At the r²SCAN+rVV10 level, Fe adatom on free-standing O-doped 1H-MoTe2 monolayer (one upper-face Te replaced by O) (in its adsorbed configuration, reached from the upper face) shows a q_Bader(Fe) of 0.53 e, a site-projected moment of Fe (Hirshfeld scheme) of 3.55 μB, a total magnetic moment of 4 μB, a minimum Fe–O separation of 1.97 Å, a minimum Fe–Te separation of 2.63 Å and a minimum Fe–Mo separation of 2.66 Å.

According to r²SCAN+rVV10, Fe single atom + V_Se(top) + V_Se(bottom), same column, in free-standing 1H-MoSe2 monolayer (as adsorbed) has a q_Bader(Fe) of 0.34 e, a site-projected moment of Fe (Hirshfeld scheme) of 3.02 μB, a total magnetic moment of 2 μB and a minimum Fe–Mo separation of 2.46 Å.

At the r²SCAN+rVV10 level, a single Fe adatom on free-standing monolayer h-BN with a six-atom ring vacancy (as adsorbed) shows a q_Bader(Fe) of 0.92 e, a site-projected moment of Fe (Hirshfeld scheme) of 3.15 μB, a total magnetic moment of 2 μB and a minimum Fe–N separation of 1.90 Å.

According to r²SCAN+rVV10, single Fe atom on free-standing ML 1H-WS2 with a pair of nearest-neighbour vacant S columns (as adsorbed) has a q_Bader(Fe) of 0.40 e, a site-projected moment of Fe (Hirshfeld scheme) of 3.12 μB, a total magnetic moment of 4 μB, a minimum Fe–W separation of 2.48 Å and a minimum Fe–S separation of 2.50 Å.

At the r²SCAN+rVV10 level, single Fe atom on free-standing ML 1H-WSe2 with a pair of nearest-neighbour vacant Se columns (as adsorbed) shows a q_Bader(Fe) of 0.31 e, a site-projected moment of Fe (Hirshfeld scheme) of 3.11 μB, a total magnetic moment of 4 μB, a minimum Fe–W separation of 2.50 Å and a minimum Fe–Se separation of 2.60 Å.

According to r²SCAN+rVV10, single Fe atom on freestanding 1T-PtSe2 monolayer with one Se vacancy in the top Se layer (in its adsorbed configuration, reached from the upper face) has a q_Bader(Fe) of 0.72 e, a site-projected moment of Fe (Hirshfeld scheme) of 2.88 μB, a total magnetic moment of 2 μB and a minimum Fe–Pt separation of 2.42 Å.

At the DFT (r2SCAN) level, Fe substituting for Ru at the unstable stacking fault for [001] slip on the (110) plane of ruthenium aluminide (RuAl) in Pm-3m, no. 221 (remark: this method probably overstates the magnetism) shows a Bader charge of Fe at the site nearest the fault plane of -0.30 e, a d_min(Fe–X) at the site nearest the fault plane, X = any neighboring atom of 2.447 Å, a Bader charge of Fe far from the fault of -0.13 e and a Fe nearest-neighbour distance far from the fault plane of 2.671 Å.

According to DFT (r2SCAN), vacancy-mediated migration of Fe in titanium nitride (TiN) in Fm-3m, no. 225 (on the N sublattice, in a pair with one N vacancy) has an iron Bader net charge in the minimum-energy state of -1.46 e, a Fe magnetic moment in the lowest-energy configuration of 0.0 μB, a ΔV_rel (ground state) of 8.4 Å^3 and a shortest Fe-Ti distance in the lowest-energy state of 2.17 Å.

According to r²SCAN (VASP), substitutional Fe on the Ga site at the (111) extrinsic stacking fault in gallium arsenide (GaAs) in F-43m, no. 216 (in the q = 0 charge state) has a Bader charge of Fe at the site nearest the fault plane of 0.8 e, a d_min(Fe–As) at the site closest to the fault plane of 2.426 Å, an off-site shift Δr(Fe) at the site closest to the fault of 0.01 Å, a Bader charge of Fe far from the fault of 0.8 e, a minimum Fe–As distance far from the fault plane of 2.426 Å and an off-site shift Δr(Fe) at a site remote from the fault of 0.01 Å.

According to r²SCAN+rVV10, Fe single atom on defective free-standing 1H-MoS2 monolayer with one missing Mo atom (as adsorbed) has a q_Bader(Fe) of 0.94 e, a site-projected moment of Fe (Hirshfeld scheme) of 2.24 μB, a total magnetic moment of 2 μB, a minimum Fe–S separation of 2.28 Å and a minimum Fe–Mo separation of 3.01 Å.

At the r²SCAN (VASP) level, interstitial Fe at the intrinsic stacking fault on (111) in Ge in Fd-3m (charge 0) shows a Bader charge on Fe at the most stable fault site of 0.2 e, a closest iron–germanium contact at the energetically preferred site inside the fault of 2.285 Å, a Bader charge of Fe far from the fault of 0.3 e, a minimum Fe–Ge distance far from the fault plane of 2.483 Å and a V_rel (far from the fault) of 5.2 Å^3.

According to r²SCAN (VASP), Fe_In at the ISF on the (111) plane in indium phosphide (InP) in F-43m, no. 216 (in the q = 0 charge state) has a Bader charge of Fe at the site nearest the fault plane of 0.9 e, a d_min(Fe–P) at the site closest to the fault plane of 2.376 Å, an off-site shift Δr(Fe) at the site closest to the fault of 0.01 Å, a Bader charge of Fe far from the fault of 0.9 e, a minimum Fe–P distance far from the fault plane of 2.375 Å and an off-site shift Δr(Fe) at a site remote from the fault of 0.01 Å.

According to r²SCAN+rVV10, one iron atom on an unsupported 1T-TiS2 monolayer with two sulfur vacancies, one on each side, at the closest possible distance (as adsorbed) has a q_Bader(Fe) of 0.71 e, a site-projected moment of Fe (Hirshfeld scheme) of 2.77 μB, a total magnetic moment of 6 μB, a minimum Fe–S separation of 2.16 Å and a minimum Fe–Ti separation of 2.59 Å.

According to DFT (r2SCAN), Fe_B at the (111) CTB in boron nitride (BN) in F-43m, no. 216 (rotation-type twin, total supercell charge 0) has a Bader charge of Fe at the site nearest the fault plane of 1.50 e, a d_min(Fe–X) at the site nearest the fault plane, X = any neighboring atom of 1.806 Å, a Bader charge of Fe far from the fault of 1.25 e, a Fe nearest-neighbour distance far from the fault plane of 1.769 Å and a V_rel (far from the fault) of 8.5 Å^3.

At the DFT (r2SCAN) level, Fe on Cu's site at the coherent twin boundary on (111) in Cu in Fm-3m (remark: an electronic state is unsure) shows a Bader charge of Fe at the site nearest the fault plane of 0.43 e, a d_min(Fe–X) at the site nearest the fault plane, X = any neighboring atom of 2.532 Å, a Bader charge of Fe far from the fault of 0.43 e, a Fe nearest-neighbour distance far from the fault plane of 2.537 Å and a V_rel (far from the fault) of 1.4 Å^3.

According to DFT (r2SCAN), Fe replacing Ir at the peak of the γ-surface path for a 1/6[11-2] displacement on (111) in iridium (Ir) in Fm-3m, no. 225 has a Bader charge of Fe at the site nearest the fault plane of 0.87 e, a d_min(Fe–X) at the site nearest the fault plane, X = any neighboring atom of 2.647 Å, a Bader charge of Fe far from the fault of 0.89 e, a Fe nearest-neighbour distance far from the fault plane of 2.7 Å and a V_rel (far from the fault) of -1.5 Å^3.